DFT results

When a Zn atom (neighbours O at 1.89, 1.91, 1.98 and 2.09 Å; nearest metal Zn at 2.68 Å) in melt-quenched amorphous InGaZnO4 (quench rate 3 K/ps) (pristine, quenched model 2) is calculated with r²SCAN ΔSCF (remark: not checked against measurements; a learned potential made the glass), the Zn 2p core-level binding energy shift relative to the Zn average in the defect-free film is -0.47 eV.